Within PBEsol ΔSCF on r2SCAN+rVV10 geometries, a surface Zn atom (bonded to 4 O, and to O of the adsorbate; 1.1 Å below the adsorbate-free surface's top heavy atom) beside adsorbed atomic O on hydroxylated wurtzite ZnO(0001), with 5.6 bridging OH per nm² (coverage 0.92 per nm²) (remark: the slab has an unscreened polarization field; the slab's own field lowers the top's lines by roughly 0.2 eV against the substrate's; its calibration, in a metal, may not carry over; a bond of the surface opens) is found to have a BE(Zn 2p3/2) relative to E_vac of the surface prior to adsorption (single-line experimental calibration) of 1024.27 eV.